DFT results

Calculations on Sc4MoWN8 (F222, orthorhombic) with HISS (remark: doubtful: it includes the strain energy of another functional's geometry) yield a ΔH_mix relative to Sc2WN4 (Fddd) and Sc2MoN4 (Fddd) of 0.187 meV per atom.